Simulation summary

At the SevenNet-0 (machine-learned potential) level, BaSnO2F2 (space group R3m) shows an enthalpy of formation of -2.37 eV per atom.

At the SevenNet-l3i5 (machine-learned potential) level, Co3RuSi4 (space group R3) shows an enthalpy of formation of -0.59 eV per atom.